We ran optB86b-vdW on r2SCAN geometries on Re solute in Si2 W1 (I4/mmm) (chemical potentials bounded by the elemental phases or spontaneous vacancy formation, competing compounds not considered) (remark: the same calculation in r2SCAN missed its lab check; may not be converged with the cell's size; this route is in doubt) and found that its W-rich equilibrium activation enthalpy of diffusion via V_W, with its most stable site as the zero of energy is 9.40 eV and its activation energy for W-vacancy-mediated diffusion at equilibrium under Si-rich conditions, referenced to the most stable site is 8.48 eV.
When Hf solute in C1 W2 (P3̄1m) (chemical potentials bounded by the elemental phases or spontaneous vacancy formation, competing compounds not considered) is calculated with optB86b-vdW on r2SCAN geometries (remark: the same calculation in r2SCAN missed its lab check), the W-rich equilibrium activation enthalpy of diffusion via V_W, with its most stable site as the zero of energy is 4.64 eV and the activation energy for W-vacancy-mediated diffusion at equilibrium under C-rich conditions, referenced to the most stable site is 4.57 eV.